Calculated properties

Task: estimate the BEEF-vdW result for the As_Sb⁰ defect in As2In3Sb [P63mc] (36-atom cell, from the pure elements) (remark: doubtful: it includes the strain energy of another functional's geometry).
Answer: formation energy -0.6 eV

Task: estimate the GGA-PBEsol result for the V_O⁰ defect in Cs2IrO6Pd [P-3m1] (30-atom cell, from the pure elements) (remark: not the ground state; doubtful).
Answer: formation energy 1.5 eV

Task: estimate the AM05 result for the V_S⁰ defect in AuCdRbS2 [Pcca] (40-atom cell, from the pure elements) (remark: doubtful: it includes the strain energy of another functional's geometry).
Answer: formation energy 2.1 eV

Task: estimate the r²SCAN result for a neutral Al vacancy (site 5 of 7) in Ti5Al11 [P4mm] (32-atom cell, Ti-rich).
Answer: formation energy 2.0 eV

Q: What does r²SCAN give for the V_H⁰ defect (4-fold site) in FrH2Na [P4/nmm] (32-atom cell, from the pure elements)?
A: The formation energy is 1.0 eV.

Q: What does r²SCAN give for a neutral S vacancy (site 3 of 3) in Y8P3S4 [C2/m] (30-atom cell, from the pure elements)?
A: The formation energy is 5.0 eV.

Task: estimate the r²SCAN result for the Cu_P⁰ defect in CuPSr [P-6m2] (24-atom cell, from the pure elements).
Answer: formation energy 3.4 eV

Q: What does HSE give for a neutral O vacancy (site 6 of 8) in Mg2CdZnO4 [Pm] (64-atom cell, from the pure elements)?
A: The formation energy is 4.5 eV.

Q: What does GGA-PBEsol give for the Mg_i⁰ defect in Ca2MgNi4Sb3 [P-4m2] (30-atom cell, from the pure elements)?
A: The formation energy is 2.1 eV.

Task: estimate the GGA-PBEsol result for the V_Rb⁰ defect in Cd2CsP2Rb [P-3m1] (24-atom cell, from the pure elements) (remark: doubtful).
Answer: formation energy 1.9 eV

Task: estimate the GGA-PBEsol result for the V_Zn⁰ defect in Hg3S2Se2Zn [Pmm2] (32-atom cell, from the pure elements).
Answer: formation energy 2.8 eV

Q: What does PET-OMat-S (machine-learned potential) give for the V_Ga⁰ defect (5-fold site) in Al4BaGa3 [P4/mmm] (32-atom cell, from the pure elements)?
A: The formation energy is 1.3 eV.